1. Ga$_{16}$Ir$_{7}$Zr$_{6}$ [Fm$\bar{3}$m], (110) face: r2SCAN surface formation energy 1.45 J m⁻²
2. HgAg$_{2}$SiS$_{4}$ [I$\bar{4}$2m], (112) face: r2SCAN surface formation energy 0.41 J m⁻²